{"formula": "MgLa₂Cu₂ intermetallic", "sg": "P4/mbm", "case": "(101) facet, 5.2 Å thick film", "xc": "PBEsol", "density of states within about 0.2 eV of the Fermi energy [states/eV per atom]": 1.139}
{"formula": "cesium potassium sodium telluride (CsKNa₂Te₂)", "sg": "P3̄m1", "case": "(101̄0) facet, 18.5 Å thick film", "xc": "LDA", "EA [eV]": 3.04}
{"formula": "Ag₂Pd₃Sn intermetallic", "sg": "C2/m", "case": "(010) facet, 4.2 Å thick film", "xc": "PBEsol", "surface energy σ [J/m2]": 1.36}
{"formula": "Ru3Al2Si", "sg": "P2/m", "xc": "r²SCAN+rVV10", "density of states within about 0.4 eV of the Fermi energy [states/eV per atom]": 0.533}
{"formula": "PtNi₃GeSi₃", "sg": "R3", "case": "neutral V_Pt, 32-atom supercell, elemental reference states", "xc": "vdW-DF-cx", "remark": "doubtful: it includes the strain energy of another functional's geometry", "formation energy [eV]": 0.90}
{"formula": "BeCd₂SeTe₂", "sg": "Imm2", "xc": "HSE06", "cell length a [Å]": 4.231, "lattice constant b [Å]": 4.289, "c-axis length [Å]": 18.82, "mass per unit volume [g/cm³]": 5.524, "mean nearest-neighbour (NN) spacing [Å]": 2.585, "separation of the closest pair of atoms [Å]": 2.385}
{"formula": "Mg₂Ac₄Ni₂O₁₁N", "sg": "Pm", "case": "closely spaced dopants", "xc": "r²SCAN+rVV10", "remark": "doubtful: it includes the strain energy of another functional's geometry", "pair interaction energy E_int (negative values indicate attraction) [eV]": -2.413}
{"formula": "Ca₂TiIr₃ intermetallic", "sg": "P6₃/mmc", "case": "neutral Ca_Ir, supercell size: 36 atoms", "xc": "optB88-vdW", "density of states within about 0.4 eV of the Fermi energy [states/eV per atom]": 0.634}